compound	theory	remark	thermodynamic threshold energy at 0 K [eV]
gas-phase DEA reaction SnCl(OH) + e⁻ → Sn(OH)⁻ + Cl	CCSD(T)//ωB97X-D3(BJ)	not checked against measurements	3.26
gas-phase dissociative electron attachment e⁻ + Ir(NMe2) → Ir⁻ + NMe2	r2SCAN-D4//ωB97X-D3(BJ)	not checked against measurements	1.34
the gas-phase dissociative ionization e⁻ + AsH(CF3) → As(CF3)⁺ (rearranged) + H + 2 e⁻	PBE0-D3(BJ)//ωB97X-D3(BJ)	not checked against measurements	11.50
gas-phase dissociative electron attachment e⁻ + MoEtCl3 → MoCl3⁻ + C2H5	CCSD(T)//ωB97X-D3(BJ)	not checked against measurements	-0.28
gas-phase ion-pair formation e⁻ + B(O)Me → BO⁻ + CH3⁺ + e⁻	CCSD(T)//ωB97X-D3(BJ)	not checked against measurements	12.10
gas-phase dissociative electron attachment e⁻ + Ga(allyl)Me → GaMe + allyl⁻	B2GP-PLYP-D3(BJ)//ωB97X-D3(BJ)	not checked against measurements	0.37
AlH2⁺ formation from gas-phase AlH3 (e⁻ + AlH3 → AlH2⁺ + H + 2e⁻)	CCSD(T)//ωB97X-D3(BJ)	not checked against measurements	10.69
gas-phase dissociative ionization e⁻ + Ni(CO)3(NMe3) → Ni(CO)2(NMe3)⁺ + CO + 2 e⁻	PBE0-D3(BJ)//ωB97X-D3(BJ)	not checked against measurements; the double hybrid and the other functionals disagree	7.51
Cl⁻ + RuCl⁺ ion-pair channel of gas-phase RuCl2 under electron impact	ωB97M-V//ωB97X-D3(BJ)	not checked against measurements	8.53
gas-phase dissociative electron attachment e⁻ + AlMe(NMe2) → Al(NMe2) + CH3⁻	r2SCAN-D4//ωB97X-D3(BJ)	not checked against measurements	1.90
gas-phase dissociative electron attachment e⁻ + Al(allyl)Me2 → AlMe2⁻ + allyl	PBE0-D3(BJ)//ωB97X-D3(BJ)	not checked against measurements	2.02
the gas-phase ion-pair formation e⁻ + GeH3(NHtBu) → GeH3⁻ + NHtBu⁺ (rearranged) + e⁻	r2SCAN-D4//ωB97X-D3(BJ)	not checked against measurements	6.49
the gas-phase dissociative electron attachment e⁻ + GaH2(OiPr) → GaH2⁻ + OiPr	CCSD(T)//ωB97X-D3(BJ)	not checked against measurements	3.04
gas-phase electron-impact dissociative ionization e + MoF(NH2) → MoF⁺ + NH2 + 2e	ωB97M-V//ωB97X-D3(BJ)	not checked against measurements	11.34
gas-phase dissociative ionization e⁻ + ZnEt(NHtBu) → Zn(NHtBu)⁺ + C2H5 + 2 e⁻	PBE0-D3(BJ)//ωB97X-D3(BJ)	not checked against measurements	10.18
gas-phase dissociative ionization e⁻ + In(NMe2)2 → In(NMe2) + NMe2⁺ + 2 e⁻	CCSD(T)//ωB97X-D3(BJ)	not checked against measurements; a ground state's spin is unsure; the ion is taken intact, though it has a lower isomer	9.59